Calculated properties

Task: estimate the r2SCAN result for the (201) surface of Y3Zr2PbSn2 in Cmcm.
Answer: E_vac − EF 3.35 eV

Task: estimate the r2SCAN result for the (001) surface of RuSi2 in C2/m.
Answer: E_vac − EF 4.93 eV

Q: What does r2SCAN give for the (11-20) surface plane of BeNi2Co3Ge3 in P63/mcm?
A: The E_vac − EF is 4.87 eV.

Task: estimate the r2SCAN result for the (1 1 4) surface plane of iron monoboride in I41/amd.
Answer: E_vac − EF 4.68 eV
Experiment gives FeB (Pnma) a work function of 3.6 eV.